[r2SCAN meta-GGA] amorphous mixed oxide of indium, gallium and zinc in the atomic proportions 2:3:1, O atom (bonded to 1 In and 2 Ga; 3.05 Å from the defect) at an O vacancy (charge +2; the missing O was bonded to 1 In and 2 Ga; nearest metals Ga at 2.0 Å, In at 2.0 Å, Ga at 3.0 Å, Ga at 3.1 Å and Ga at 3.5 Å) (remark: not checked against measurements; a learned potential made the glass; without the cell's charged background, about 0.2 eV higher per unit of positive charge; with the core hole its sign may differ): initial-state ΔBE(O 1s) vs. the O mean in the defect-free film = 0.17 eV, O 1s binding energy shift without final-state effects, relative to the same atom in the absence of the defect = 0.20 eV
[r2SCAN meta-GGA] amorphous In-Ga oxide (In:Ga = 3:1), O atom (bonded to 4 In; 3.51 Å from the defect) at interstitial H (charge +1; as a hydroxyl; nearest metals In at 2.5 Å, In at 2.7 Å, In at 2.9 Å, In at 3.0 Å and In at 3.1 Å) (remark: not checked against measurements; a learned potential made the glass; without the cell's charged background, about 0.2 eV higher per unit of positive charge; with the core hole its sign may differ): initial-state ΔBE(O 1s) vs. the O mean in the defect-free film = 0.27 eV, O 1s binding energy shift without final-state effects, relative to the same atom in the absence of the defect = 0.44 eV
[r2SCAN meta-GGA] amorphous mixed oxide of indium, gallium and zinc in the atomic proportions 1:1:2, O atom (of a hydroxyl; neighbours Ga at 1.87 Å (which has 4 O), In at 2.16 Å (5 O); H at 1.006 Å; 1.01 Å from the defect) at interstitial H (charge +1; as a hydroxyl; nearest metals Ga at 2.5 Å, Zn at 2.6 Å, Ga at 2.7 Å, In at 2.7 Å and In at 2.8 Å) (remark: not checked against measurements; a learned potential made the glass; includes a lasting rearrangement of the glass; without the cell's charged background, about 0.2 eV higher per unit of positive charge; with the core hole its sign may differ): initial-state ΔBE(O 1s) vs. the O mean in the defect-free film = 0.50 eV, O 1s binding energy shift without final-state effects, relative to the same atom in the absence of the defect = 1.02 eV
[r2SCAN meta-GGA] amorphous Ga-Zn oxide (Ga:Zn = 5:1), O atom (neighbours Ga at 1.85 Å (which has 4 O), Ga at 1.86 Å (5 O), Ga at 1.92 Å (5 O)), defect-free, quenched sample 5 (remark: not checked against measurements; a learned potential made the glass): initial-state ΔBE(O 1s) vs. the O mean in the defect-free film = -0.29 eV
[r2SCAN meta-GGA] amorphous mixed oxide of indium, gallium and zinc in the atomic proportions 2:1:3, O atom (bonded to 1 In, 1 Ga and 2 Zn; 2.82 Å from the defect) at interstitial H (charge -1; as H on metal; nearest metals Zn at 1.7 Å, Zn at 1.7 Å, Zn at 2.5 Å, Zn at 2.7 Å and In at 3.0 Å) (remark: not checked against measurements; a learned potential made the glass; usually not the lowest form at this charge; includes a lasting rearrangement of the glass; without the cell's charged background, about 0.2 eV higher per unit of positive charge; with the core hole its sign may differ): initial-state ΔBE(O 1s) vs. the O mean in the defect-free film = 0.19 eV, O 1s binding energy shift without final-state effects, relative to the same atom in the absence of the defect = 0.38 eV
[r2SCAN meta-GGA] amorphous mixed oxide of indium, gallium and zinc in the atomic proportions 2:1:2, O atom (bonded to 2 In and 1 Ga; 3.09 Å from the defect) at an O vacancy (charge +2; the missing O was bonded to 2 In and 1 Ga; nearest metals Ga at 2.0 Å, In at 2.4 Å, In at 2.4 Å, Zn at 3.1 Å and Ga at 3.3 Å) (remark: not checked against measurements; a learned potential made the glass; without the cell's charged background, about 0.2 eV higher per unit of positive charge; with the core hole its sign may differ): initial-state ΔBE(O 1s) vs. the O mean in the defect-free film = -0.19 eV, O 1s binding energy shift without final-state effects, relative to the same atom in the absence of the defect = 0.21 eV
[r2SCAN meta-GGA] amorphous In-Ga-Zn oxide (In:Ga:Zn = 1:4:1), O atom (bonded to 1 In and 2 Ga; 3.18 Å from the defect) at interstitial H (charge -1; as a hydroxyl; nearest metals Ga at 2.3 Å, Zn at 2.6 Å, Ga at 2.6 Å, In at 2.8 Å and Zn at 2.9 Å) (remark: not checked against measurements; a learned potential made the glass; metals trap two of the electrons, and in HSE06 such forms are almost never as stable as charge +1; includes a lasting rearrangement of the glass; without the cell's charged background, about 0.2 eV higher per unit of positive charge; with the core hole its sign may differ): initial-state ΔBE(O 1s) vs. the O mean in the defect-free film = 0.07 eV, O 1s binding energy shift without final-state effects, relative to the same atom in the absence of the defect = 0.04 eV
[r2SCAN meta-GGA] amorphous In-Zn oxide (In:Zn = 2:1), O atom (bonded to 4 In; 3.93 Å from the defect) at interstitial H (charge -1; as H on metal; nearest metals In at 1.8 Å, In at 2.1 Å, In at 2.4 Å, Zn at 3.0 Å and Zn at 3.1 Å) (remark: not checked against measurements; a learned potential made the glass; usually not the lowest form at this charge; without the cell's charged background, about 0.2 eV higher per unit of positive charge; with the core hole its sign may differ): initial-state ΔBE(O 1s) vs. the O mean in the defect-free film = 0.01 eV, O 1s binding energy shift without final-state effects, relative to the same atom in the absence of the defect = -0.25 eV
[r2SCAN meta-GGA] indium gallium oxide (amorphous, 2 In per 1 Ga), O atom (bonded to 4 In; 3.51 Å from the defect) at an O vacancy (charge 0; the missing O was bonded to 2 In and 1 Ga; nearest metals In at 1.6 Å, Ga at 1.7 Å, In at 2.6 Å, In at 3.3 Å and In at 3.6 Å) (remark: not checked against measurements; a learned potential made the glass; with the core hole its sign may differ): initial-state ΔBE(O 1s) vs. the O mean in the defect-free film = -0.06 eV, O 1s binding energy shift without final-state effects, relative to the same atom in the absence of the defect = -0.02 eV
[r2SCAN meta-GGA] gallium zinc oxide (amorphous, 1 Ga per 1 Zn), O atom (bonded to 1 Ga and 3 Zn; to 1 Ga and 2 Zn without the defect; 3.15 Å from the defect) at interstitial H (charge -1; as H on metal; nearest metals Zn at 1.6 Å, Zn at 1.7 Å, Ga at 2.8 Å, Ga at 3.3 Å and Zn at 3.4 Å) (remark: not checked against measurements; a learned potential made the glass; usually not the lowest form at this charge; includes a lasting rearrangement of the glass; without the cell's charged background, about 0.2 eV higher per unit of positive charge; with the core hole its sign may differ): initial-state ΔBE(O 1s) vs. the O mean in the defect-free film = 0.39 eV, O 1s binding energy shift without final-state effects, relative to the same atom in the absence of the defect = 0.72 eV
[r2SCAN meta-GGA] indium zinc oxide (amorphous, 1 In per 1 Zn), O atom (bonded to 2 In and 1 Zn; to 3 In and 1 Zn without the defect; 2.91 Å from the defect) at an O vacancy holding two H (charge 0; as two H on metals; the missing O was bonded to 3 In; nearest metals In at 1.9 Å, In at 2.3 Å, In at 2.4 Å, Zn at 3.2 Å and Zn at 3.3 Å) (remark: not checked against measurements; a learned potential made the glass; includes a lasting rearrangement of the glass; with the core hole its sign may differ): initial-state ΔBE(O 1s) vs. the O mean in the defect-free film = -0.06 eV, O 1s binding energy shift without final-state effects, relative to the same atom in the absence of the defect = -0.14 eV
[r2SCAN meta-GGA] indium zinc oxide (amorphous, 5 In per 1 Zn), O atom (bonded to 2 In and 1 Zn; 2.90 Å from the defect) at an O vacancy holding one H (charge +1; as H on metal; the missing O was bonded to 2 In and 2 Zn; nearest metals Zn at 1.9 Å, In at 2.2 Å, In at 2.3 Å, Zn at 2.7 Å and In at 3.8 Å) (remark: not checked against measurements; a learned potential made the glass; without the cell's charged background, about 0.2 eV higher per unit of positive charge; with the core hole its sign may differ): initial-state ΔBE(O 1s) vs. the O mean in the defect-free film = -0.42 eV, O 1s binding energy shift without final-state effects, relative to the same atom in the absence of the defect = 0.09 eV
[r2SCAN meta-GGA] indium zinc oxide (amorphous, 1 In per 2 Zn), O atom (bonded to 1 In and 3 Zn; 3.85 Å from the defect) at interstitial H (charge -1; as H on metal; nearest metals Zn at 1.6 Å, Zn at 1.9 Å, In at 2.2 Å, Zn at 3.0 Å and In at 3.4 Å) (remark: not checked against measurements; a learned potential made the glass; usually not the lowest form at this charge; without the cell's charged background, about 0.2 eV higher per unit of positive charge; with the core hole its sign may differ): initial-state ΔBE(O 1s) vs. the O mean in the defect-free film = -0.24 eV, O 1s binding energy shift without final-state effects, relative to the same atom in the absence of the defect = 0.03 eV
[r2SCAN meta-GGA] amorphous In-Ga-Zn oxide (In:Ga:Zn = 3:2:1), O atom (bonded to 2 In, 1 Ga and 1 Zn; 3.41 Å from the defect) at an O vacancy with one H 2.4 Å away (charge -1; as H on metal; the missing O was bonded to 1 In, 1 Ga and 2 Zn; the metals nearest to the vacant site are In at 1.7 Å, In at 1.9 Å, Ga at 2.5 Å, In at 2.5 Å and In at 3.4 Å) (remark: not checked against measurements; a learned potential made the glass; it may ionize in a larger cell; metals trap two of the electrons, and in HSE06 such forms are almost never as stable as charge +1; without the cell's charged background, about 0.2 eV higher per unit of positive charge; with the core hole its sign may differ): initial-state ΔBE(O 1s) vs. the O mean in the defect-free film = 0.11 eV, O 1s binding energy shift without final-state effects, relative to the same atom in the absence of the defect = -0.28 eV
[r2SCAN meta-GGA] indium gallium oxide (amorphous, 1 In per 1 Ga), O atom (bonded to 3 In and 1 Ga; 3.34 Å from the defect) at an O vacancy (charge 0; the missing O was bonded to 1 In and 2 Ga; nearest metals Ga at 1.5 Å, In at 1.6 Å, Ga at 2.6 Å, Ga at 3.3 Å and In at 3.4 Å) (remark: not checked against measurements; a learned potential made the glass; with the core hole its sign may differ): initial-state ΔBE(O 1s) vs. the O mean in the defect-free film = 0.00 eV, O 1s binding energy shift without final-state effects, relative to the same atom in the absence of the defect = -0.26 eV
[r2SCAN meta-GGA] indium zinc oxide (amorphous, 1 In per 3 Zn), O atom (bonded to 4 Zn; 3.79 Å from the defect) at an O vacancy holding one H (charge +1; as H on metal; the missing O was bonded to 4 Zn; nearest metals Zn at 1.9 Å, Zn at 2.0 Å, Zn at 2.0 Å, Zn at 3.0 Å and Zn at 3.5 Å) (remark: not checked against measurements; a learned potential made the glass; without the cell's charged background, about 0.2 eV higher per unit of positive charge; with the core hole its sign may differ): initial-state ΔBE(O 1s) vs. the O mean in the defect-free film = 0.40 eV, O 1s binding energy shift without final-state effects, relative to the same atom in the absence of the defect = 0.17 eV
[r2SCAN meta-GGA] amorphous mixed oxide of indium, gallium and zinc in the atomic proportions 4:1:1, O atom (neighbours In at 2.13 Å (which has 5 O), In at 2.16 Å (5 O), In at 2.29 Å (6 O), In at 2.49 Å (6 O); 3.67 Å from the defect) at an O vacancy holding one H (charge +1; as H on metal; the missing O was bonded to 3 In; nearest metals In at 2.1 Å, In at 2.2 Å, In at 2.9 Å, In at 3.7 Å and In at 3.7 Å) (remark: not checked against measurements; a learned potential made the glass; without the cell's charged background, about 0.2 eV higher per unit of positive charge; with the core hole its sign may differ): initial-state ΔBE(O 1s) vs. the O mean in the defect-free film = 0.31 eV, O 1s binding energy shift without final-state effects, relative to the same atom in the absence of the defect = 0.56 eV
[r2SCAN meta-GGA] a-InGaZnO₄, O atom (bonded to 1 Ga and 3 Zn; 3.96 Å from the defect) at an O vacancy with one H 3.5 Å away (charge -1; as H on metal; the missing O was bonded to 3 In and 1 Ga; the metals nearest to the vacant site are In at 1.6 Å, In at 1.8 Å, In at 2.2 Å, Zn at 3.5 Å and Ga at 3.6 Å) (remark: not checked against measurements; a learned potential made the glass; metals trap two of the electrons, and in HSE06 such forms are almost never as stable as charge +1; without the cell's charged background, about 0.2 eV higher per unit of positive charge; with the core hole its sign may differ): initial-state ΔBE(O 1s) vs. the O mean in the defect-free film = 0.01 eV, O 1s binding energy shift without final-state effects, relative to the same atom in the absence of the defect = -0.07 eV
[r2SCAN meta-GGA] amorphous Ga-Zn oxide (Ga:Zn = 2:1), O atom (bonded to 2 Ga and 1 Zn; 2.79 Å from the defect) at an O vacancy holding one H (charge +1; as H on metal; the missing O was bonded to 2 Ga and 1 Zn; nearest metals Ga at 1.7 Å, Zn at 1.8 Å, Ga at 3.0 Å, Zn at 3.3 Å and Ga at 3.5 Å) (remark: not checked against measurements; a learned potential made the glass; without the cell's charged background, about 0.2 eV higher per unit of positive charge; with the core hole its sign may differ): initial-state ΔBE(O 1s) vs. the O mean in the defect-free film = 0.07 eV, O 1s binding energy shift without final-state effects, relative to the same atom in the absence of the defect = -0.05 eV
[r2SCAN meta-GGA] amorphous In-Ga-Zn oxide (In:Ga:Zn = 3:1:1), O atom (neighbours Ga at 1.82 Å (which has 4 O), In at 2.08 Å (6 O), In at 2.13 Å (5 O)), defect-free, quenched sample 6 (remark: not checked against measurements; a learned potential made the glass): initial-state ΔBE(O 1s) vs. the O mean in the defect-free film = -0.19 eV
[r2SCAN meta-GGA] amorphous In-Ga oxide (In:Ga = 1:5), O atom (bonded to 3 In and 1 Ga; 2.68 Å from the defect) at interstitial H (charge -1; as H on metal; nearest metals Ga at 1.5 Å, In at 2.2 Å, Ga at 2.7 Å, Ga at 3.1 Å and Ga at 3.2 Å) (remark: not checked against measurements; a learned potential made the glass; usually not the lowest form at this charge; without the cell's charged background, about 0.2 eV higher per unit of positive charge; with the core hole its sign may differ): initial-state ΔBE(O 1s) vs. the O mean in the defect-free film = 0.11 eV, O 1s binding energy shift without final-state effects, relative to the same atom in the absence of the defect = 0.00 eV
[r2SCAN meta-GGA] a-Ga₂O₃, O atom (neighbours Ga at 1.83 Å (which has 4 O), Ga at 1.89 Å (5 O), Ga at 2.01 Å (6 O)), sample 6, generated by quenching, no defect introduced (remark: not checked against measurements; a learned potential made the glass): initial-state ΔBE(O 1s) vs. the O mean in the defect-free film = -0.03 eV
[r2SCAN meta-GGA] amorphous In-Ga-Zn oxide (In:Ga:Zn = 1:3:6), O atom (bonded to 1 Ga and 2 Zn; 3.38 Å from the defect) at interstitial H (charge -1; as H on metal; nearest metals Zn at 1.7 Å, Zn at 1.7 Å, Ga at 2.9 Å, Zn at 3.1 Å and Ga at 3.4 Å) (remark: not checked against measurements; a learned potential made the glass; usually not the lowest form at this charge; without the cell's charged background, about 0.2 eV higher per unit of positive charge; with the core hole its sign may differ): initial-state ΔBE(O 1s) vs. the O mean in the defect-free film = -0.60 eV, O 1s binding energy shift without final-state effects, relative to the same atom in the absence of the defect = 0.22 eV
[r2SCAN meta-GGA] amorphous In-Ga-Zn oxide (In:Ga:Zn = 5:1:6), O atom (bonded to 3 In and 1 Zn; 3.39 Å from the defect) at an O vacancy holding one H (charge -1; as H on metal; the missing O was bonded to 1 In, 1 Ga and 2 Zn; nearest metals Ga at 1.5 Å, Zn at 1.9 Å, In at 2.0 Å, Zn at 2.7 Å and Zn at 2.8 Å) (remark: not checked against measurements; a learned potential made the glass; it may ionize in a larger cell; metals trap two of the electrons, and in HSE06 such forms are almost never as stable as charge +1; without the cell's charged background, about 0.2 eV higher per unit of positive charge; with the core hole its sign may differ): initial-state ΔBE(O 1s) vs. the O mean in the defect-free film = -0.20 eV, O 1s binding energy shift without final-state effects, relative to the same atom in the absence of the defect = -0.32 eV